* Sc2Al3 (P4/m): PET-MAD-S 1.6 (machine-learned potential) polycrystalline shear modulus in the Voigt-Reuss-Hill approximation 57.20 GPa, aggregate Young's modulus Y (VRH) 138.0 GPa, elastic constant C11 144.3 GPa, elastic constant C12 38.89 GPa, elastic constant C13 55.17 GPa, elastic constant C33 117.9 GPa
* Au2GaAlO4 (P-6m2): r2SCAN heat of formation -1.7 eV/atom
* Ba4As2HBr (R-3m), ε_biax = +3% in the (0001) plane, all other strains zero: r2SCAN+D4 strain energy E_s 14.08 meV atom⁻¹, avg. in-plane stress (+ = tension) 1.968 GPa
* ZrAl2Si (I4/mmm): r2SCAN elastic constant C13 44.60 GPa, elastic constant C33 217.8 GPa, elastic constant C44 73.91 GPa, Poisson's ratio from the Hill-averaged bulk and shear moduli 0.215, isotropic aggregate V_P 7.272 km s⁻¹, polycrystalline shear wave velocity 4.381 km s⁻¹
* GaAl2PAs2 (I-4m2): PET-MAD-S 1.6 (machine-learned potential) softest optical mode frequency at q = 0 (negative if unstable) 87.92 cm^-1, direction-averaged lattice contribution to the thermal conductivity at 300 K 35.53 W/(m·K), lattice thermal conductivity κ_⊥ (normal to c) at 300 K 39.93 W/(m·K), Tr(κ_L)/3 at 300 K with zero isotopic mass variance 36.04 W/(m·K)
* NbCo2 (Fd-3m): HSE06 calculated bandgap 0.0 eV [measured: band gap 0 eV (MgCu2 type, a metal, no gap)]
* ZrSnPt3Se10 (P3m1), at p = 3 GPa: r2SCAN+D3(BJ) softest optical mode frequency at q = 0 (negative if unstable) 23.65 cm^-1
* scheelite lutetium niobate: r2SCAN softest optical mode frequency at q = 0 (negative if unstable) 106.0 cm^-1, mean electronic dielectric constant ε_∞ 4.590, zero-frequency electronic refractive index (directional average) 2.142, Δn (n_e − n_o) -0.078
* MgZnGeS4 (I-4), [110] axis strained by +2.4%, remaining dimensions unchanged: r2SCAN+SOC calculated minimum vertical band gap 2.747 eV
* HfZrTiTe3S3 (P1): r2SCAN+D3(BJ) D(E) averaged from about 0.4 eV below to about 0.4 eV above E_F 0.204 states/eV per atom, frequency of the highest optical mode at Γ in the computed cell 313.4 cm^-1, energy of mixing ΔE_mix (reference states: HfZrTiS6 and HfZrTiTe6, both in space group R3) 13.56 meV atom⁻¹
* HfMoN2 (Pmma): HSE06 D(E) averaged from about 0.2 eV below to about 0.2 eV above E_F 0.132 states/eV per atom
* YRu2P2 (I4/mmm), sheared by +3.38% between the [100] and [001] axes: PBEsol D(E) averaged from about 0.2 eV below to about 0.2 eV above E_F 0.380 states/eV per atom, strain energy E_s 5.001 meV atom⁻¹, shear stress τ 3.103 GPa
* In3BAs4 (Pmm2): HSE06 calculated minimum vertical band gap 0.438 eV
* KLaTe2 (R-3m): PBEsol compression modulus 27 GPa
* LiCuH (P4/mmm): HSE06 heat of formation 0.1 eV/atom
* Y2AuGe (Amm2): PBEsol softest optical mode frequency at q = 0 (negative if unstable) 83.95 cm^-1